Simulation summary

Calculations on Si3C (P3m1) (20 GPa) with GFN1-xTB (tight binding) yield a DOS within ~0.2 eV of EF of 0.297 states/eV per atom and an average electron speed at the Fermi level of 7.038 10⁵ m/s.

Calculations on In3GaPSb3 (Amm2) with r²SCAN yield a DOS within ~0.4 eV of EF of 0.096 states/eV per atom.